With HISS, we obtain for trigonal Co2Sn3 (P-3m1, No. 164) a lowest optical phonon at the zone centre (negative if imaginary) of 112.8 cm⁻¹. With r²SCAN, we obtain for Rb3RhH6 (Fm-3m) (-2.4% uniaxial strain along [110]) a static dielectric constant of 7.3.